DFT results

single Mn atom on suspended single-layer 1H-TaS₂ with one V_S in the top face, at the transition state for crossing the sheet | rev-vdW-DF2 | deformation energy of the sheet: 2.11 eV
amorphous InZnO_x (In/Zn = 1/1), In atom (bonded to 5 O; 3.80 Å from the defect) at an O vacancy (charge 0; the missing O was bonded to 1 In and 3 Zn; nearest metals In at 1.5 Å, Zn at 1.7 Å, Zn at 2.4 Å, Zn at 2.4 Å and In at 3.4 Å) | r2SCAN (remark: not checked against measurements; a learned potential made the glass; with the core hole its sign may differ) | initial-state In 1s binding-energy shift (relative to its element's mean in the defect-free film): -0.15 eV | initial-state In 1s binding-energy shift (relative to the same atom without the defect): 0.04 eV